First-principles data

crystal  space group  system  theory  remark  result
monoclinic HfO2  P21/c  Ir on Hf's site, charge -2, spin 1/2, about C1 symmetry, nucleus: O with 2 Hf at 1.94 to 1.95 Å, 2.96 Å from the atom with the most spin  r2SCAN on HSE06 geometries  this charge is never the stable one  quadrupole coupling eQVzz/h of ¹⁷O 1.17 MHz; net spin on the atom (in its Voronoi cell) 0.011 electrons
m-ZrO2  -  yttrium substitutional on zirconium (Y_Zr), charge +1, spin 1, about C1 symmetry, nucleus: O with 3 Zr at 2.09 to 2.40 Å and 1 O at 2.26 Å, 2.68 Å from the atom with the most spin  r2SCAN on HSE06 geometries  a lower, rearranged state exists  quadrupole coupling eQVzz/h of ¹⁷O -6.70 MHz; net spin on the atom (in its Voronoi cell) 0.530 electrons
ordered Hf0.5Zr0.5O2  Pc, #7  cobalt substitutional on hafnium (Co_Hf), polar orthorhombic phase, Hf and Zr in alternate (001) planes, charge -3, spin 1, about C1 symmetry, nucleus: O with 2 Zr at 1.97 to 2.04 Å, 1 Co at 2.02 Å and 1 Hf at 2.88 Å, 2.02 Å from the atom with the most spin  PBEsol on HSE06 geometries  the sign means little, as η is near 1  quadrupole coupling eQVzz/h of ¹⁷O -2.05 MHz
corundum (Al2O3)  -  technetium substitutional on aluminum (Tc_Al), charge 0, spin 1, about C1 symmetry, nucleus: O with 3 Al at 1.82 to 1.96 Å and 1 Tc at 2.04 Å, 2.04 Å from the atom with the most spin  r2SCAN on HSE06 geometries  -  quadrupole coupling eQVzz/h of ¹⁷O 2.47 MHz; net spin on the atom (in its Voronoi cell) 0.046 electrons
periclase (MgO)  -  complex of a scandium substitutional on magnesium and a lithium substitutional on magnesium (Sc_Mg–Li_Mg), charge +1, spin 1/2, about Cs symmetry, nucleus: O with 5 Mg at 2.14 to 2.21 Å and 1 Li at 2.32 Å, with the most spin  r2SCAN on HSE06 geometries  HSE06, which gave the structure, may spread the hole too far  quadrupole coupling eQVzz/h of ¹⁷O -7.93 MHz; net spin on the atom (in its Voronoi cell) 0.419 electrons
beta-Ga2O3  C2/m  N on O's site next to Zn on Ga's site, charge +3, spin 1/2, on the Ga site with 4 O at a mean 1.84 Å and the O site with 3 Ga at a mean 1.91 Å, about Cs symmetry, nucleus: O with 3 Ga at 1.81 to 1.95 Å, 3.04 Å from the atom with the most spin  r2SCAN on HSE06 geometries  -  quadrupole coupling eQVzz/h of ¹⁷O 6.51 MHz; net spin on the atom (in its Voronoi cell) 0.008 electrons
rutile (TiO2)  -  osmium substitutional on titanium (Os_Ti), charge -1, spin 1/2, about C2h symmetry, nucleus: O with 2 Ti at 1.87 to 1.93 Å and 1 Os at 2.06 Å, 2.06 Å from the atom with the most spin, mean of 2 alike  r2SCAN on HSE06 geometries  -  quadrupole coupling eQVzz/h of ¹⁷O -3.66 MHz; net spin on the atom (in its Voronoi cell) 0.004 electrons
A-type La2O3  -  complex of an oxygen-site vacancy and a zirconium substitutional on lanthanum (V_O–Zr_La), charge -2, spin 3/2, on the O site with 4 La at a mean 2.39 Å, about C3v symmetry, nucleus: O with 4 La at 2.35 to 2.43 Å, 2.39 Å from the atom with the most spin, mean of 6 alike  r2SCAN on HSE06 geometries  -  quadrupole coupling eQVzz/h of ¹⁷O 0.58 MHz; net spin on the atom (in its Voronoi cell) 0.044 electrons